Calculated properties

Mg4MnNb3N8 (R-3m) / DFT (r2SCAN) / net moment: 0.26 μB/atom
TaNbMoFe (F-43m) / DFT (r2SCAN) / net moment: 0.00 μB/atom
Y$_2$CrNiSi$_2$C (Cm, monoclinic) / DFT (r2SCAN) / net moment: 0.21 μB/atom
Ti$_4$Cr$_2$In$_3$C$_3$ (C2/c, monoclinic) / DFT (r2SCAN) / net moment: 0.00 μB/atom